Calculations on LiFeSi₂ (Cmcm, orthorhombic) with DFT-PBE yield a cell volume per atom of 13.5 Å^3/atom.
With MEAM (force field), we obtain for MnFe2CoNi8 (Pmm2) (-2.4% uniaxial strain along [010]) a strain energy of 3.512 meV atom⁻¹ and a uniaxial stress σ (positive in tension) of -4.118 GPa.
With DFT-r2SCAN, we obtain for PtGe₃Se₃Te (P4/mmm, tetragonal) (-1% uniaxial strain along [110]) a mean transverse strain ε_trans of 0.322 %.
Calculations on GeSi₂ (Imm2, orthorhombic) (at 2 GPa) with DFT-r2SCAN yield a lowest zone-centre optic mode frequency (negative when imaginary) of 106.1 cm-1.
When unstrained Cu2ZnSnSe4 (I-4) is measured, the band gap is 1.0 eV (direct). Calculations on stannite Cu₂ZnSnSe₄ (+0.5% biaxial strain in the (100) plane) with HSEsol yield a calculated lowest direct bandgap of 0.380 eV.
Calculations on Cd3Zn3S5Se (P3m1) with PET-OMat-S (machine-learned potential) yield an elastic constant C44 of 20.21 GPa.
Calculations on Cd2SSe (Cm) with MACE-MPA-0 (machine-learned potential) yield a cell volume per atom of 28.2 Å^3/atom.
Calculations on TiSnO₄ (R3̄m, rhombohedral) with MACE-MPA-0 (machine-learned potential) yield a cell volume per atom of 10.4 Å^3/atom.
With SevenNet-l3i5 (machine-learned potential), we obtain for Ti₃Ru₅ (Im3̄m, cubic) an arithmetic mean of the Voigt and Reuss shear moduli of 67.84 GPa, an isotropic Young's modulus in the Voigt–Reuss–Hill (VRH) scheme of 186.7 GPa, an elastic constant C11 of 336.1 GPa, an elastic constant C12 of 207.4 GPa, an elastic constant C44 of 70.26 GPa and a Poisson's ratio (Voigt–Reuss–Hill average) of 0.376.
Calculations on InVTe₄ (P2₁/m, monoclinic) (no spin) with DFT-PBE yield a D(E) averaged from about 0.4 eV below to about 0.4 eV above EF of 0.753 states/eV per atom.
Calculations on an ultrathin sheet of GaAlO₃ with DFT-PBEsol yield a hole eff. mass (directional harmonic avg.) of 4.866 m_0.
Calculations on PtAu (P6̄m2, hexagonal) (+1% uniaxial strain along [0001]) with WC yield a D(E) averaged from about 0.2 eV below to about 0.2 eV above EF of 0.505 states/eV per atom and a mean magnitude of the group velocity on the Fermi surface of 7.388 10⁵ m/s.
With DFT-HSE06, we obtain for ordered Si₀.₅Ge₀.₂₅Sn₀.₂₅ (R3m, rhombohedral) a calculated energy band gap of 0.56 eV.
Calculations on Zn4Se3Te (P3m1) with WC yield a hole eff. mass (directional harmonic avg.) of 0.261 m_0.
Calculations on Hf₂ZrVO₈ (Cmmm, orthorhombic) with WC (remark: doubtful: it includes the strain energy of another functional's geometry) yield a ΔEf of -3.15 eV per atom.
Calculations on InGaS2 (P63mc) with PET-OMat-S+D3(BJ) (machine-learned potential) yield a K0 of 32 GPa.
Calculations on CsKCdSe₂ (P4̄m2, tetragonal) (on the lattice of CsKMgSe2) with vdW-DF-C09 yield a K0 of 31 GPa.
With SevenNet-l3i5 (machine-learned potential), we obtain for Mg₅ZnO₆ (C2/m, monoclinic) (-1.5% biaxial strain in the (010) plane) a cell volume per atom of 9.5 Å^3/atom.
Calculations on WReS₄ (P6̄m2, hexagonal) with rSCAN yield a D(E) averaged from about 0.2 eV below to about 0.2 eV above EF of 0.382 states/eV per atom, an electron spin polarization in an energy window around EF of 70.84 % and a maximum local spin moment of 0.712 μB.
Calculations on CdHgSSe (P3m1, trigonal) with Stillinger-Weber (force field) yield a cell volume per atom of 26.4 Å^3/atom.
With DFT (LDA), we obtain for In₂Si₂O₇ (C2/m, monoclinic) (+3% biaxial strain in the (100) plane) a strain energy of 14.47 meV atom⁻¹ and a ⟨σ∥⟩ (tension positive) of 6.656 GPa.
With HSE06@PBE, we obtain for ZnCdGa4O8 (F-43m) (at 10 GPa) a calculated lowest direct bandgap of 3.945 eV.
With DFT-HSE06, we obtain for a sheet of Hf3ZrSe4Te4 (+1.5% biaxial strain in its plane) an electron affinity χ of 4.63 eV.
Calculations on Pb₂SnTiO₆ (R3m, rhombohedral) with DFT-PBEsol yield a lowest zone-centre optic mode frequency (negative when imaginary) of -97.91 cm-1.